PET-OMAD-S (machine-learned potential) run on Pb7SSe5Te [No. 160] finished: min. optical phonon freq. at Γ (imag. as negative) = 23.64 cm-1
PET-MAD-S 1.6 (machine-learned potential) run on Ti6N6TeS2 [No. 162] finished: min. optical phonon freq. at Γ (imag. as negative) = -127.5 cm-1
MACE-MPA-0 (machine-learned potential) run on LaMnAl [Imma] finished: min. optical phonon freq. at Γ (imag. as negative) = 69.47 cm-1
vdW-DF-cx run on PoPBr [P3m1] finished: min. optical phonon freq. at Γ (imag. as negative) = 79.89 cm-1
PBEsol run on Mg3Pt2Cd2 [No. 166] finished: min. optical phonon freq. at Γ (imag. as negative) = 52.20 cm-1
r2SCAN run on W4NiGaS8 [No. 216] finished: min. optical phonon freq. at Γ (imag. as negative) = 111.0 cm-1
PET-OMat-S (machine-learned potential) run on BaAg2GeS3Se [No. 4] finished: min. optical phonon freq. at Γ (imag. as negative) = 30.12 cm-1
MEAM (force field) run on V7Ni [No. 139] finished: min. optical phonon freq. at Γ (imag. as negative) = 146.9 cm-1
MACE-MPA-0 (machine-learned potential) run on Zr2Ti2S7Se [Cm] finished: min. optical phonon freq. at Γ (imag. as negative) = 39.10 cm-1
MACE-MPA-0 (machine-learned potential) run on ordered CdSn0.5Ge0.5Bi2 [No. 40] finished: min. optical phonon freq. at Γ (imag. as negative) = 12.83 cm-1
PET-MAD-S 1.6 (machine-learned potential) run on Ba3SiBr2 [No. 71] finished: min. optical phonon freq. at Γ (imag. as negative) = 47.99 cm-1
rVV10 run on Hf2TaZrS8 [No. 156] finished: min. optical phonon freq. at Γ (imag. as negative) = 17.30 cm-1
PBEsol run on RbCaSbI6 [No. 149] finished: min. optical phonon freq. at Γ (imag. as negative) = 11.43 cm-1, average electronic part of the relative permittivity = 4.151, n_∞ (orientational average) = 2.037, refractive index difference n_e − n_o = -0.185
MACE-MPA-0 (machine-learned potential) run on Pb4Cu4TeSSe4 [P-1] finished: min. optical phonon freq. at Γ (imag. as negative) = 18.74 cm-1
PBEsol run on Ni3Li3Ga2 [Pmmm] finished: min. optical phonon freq. at Γ (imag. as negative) = 133.8 cm-1
PET-OMat-S (machine-learned potential) run on PtCoNi2B4 [No. 6] finished: min. optical phonon freq. at Γ (imag. as negative) = 128.8 cm-1